RPBE on r2SCAN+rVV10 geometries gives a shorted capacitor of tetragonal (P4mm) PbZr0.5Ti0.5O3 (001) between Ni(001) electrodes (16 cation planes thick, ending in (Zr,Ti)O2 below and PbO above, ordered alloy, fcc Ni strained to fit the film, single domain, at the top electrode) (remark: the same calculation in r2SCAN+rVV10 missed its lab check; an interface reacted; carriers spilled into the film in r2SCAN+rVV10, so barriers and fields reflect a pinned band edge, not the interface; includes any change in the interface's bonding) a change in electron Schottky barrier height on polarization reversal (P away from minus toward the electrode) of 0.10 eV. LDA on r2SCAN+rVV10 geometries predicts that a short-circuited W(110)/Hf0.5Zr0.5O2(001)/W(110) capacitor with a polar Pca2_1 film (8 cation planes thick, ordered alloy, bcc W strained to fit the film, abrupt single-domain model, polarization counted from cubic fluorite, with Ti in place of the metal of the electrode's first plane at its top interface, at the top electrode) (remark: the same calculation in r2SCAN+rVV10 missed its lab check; a band edge is near the Fermi level in r2SCAN+rVV10, so carriers may spill into the film; electrons in the film probably pin an interface's barrier; includes any change in the interface's bonding) has a change in electron Schottky barrier height on polarization reversal (P away from minus toward the electrode) of 0.67 eV. PBEsol with a finer k-mesh on r2SCAN+rVV10 geometries gives a short-circuited TiN(111)/ZrO2(001)/TiN(111) capacitor with a polar Pca2_1 film and Ti-terminated electrodes (8 cation planes thick, rock-salt TiN strained to fit the film, abrupt single-domain model, polarization counted from cubic fluorite, with 1 O removed for each outermost cation at its top interface, at the top electrode) (remark: the same calculation in r2SCAN+rVV10 missed its lab check; a band edge is near the Fermi level in r2SCAN+rVV10, so carriers may spill into the film; electrons in the film probably pin an interface's barrier; includes any change in the interface's bonding) a change in electron Schottky barrier height on polarization reversal (P away from minus toward the electrode) of 0.78 eV.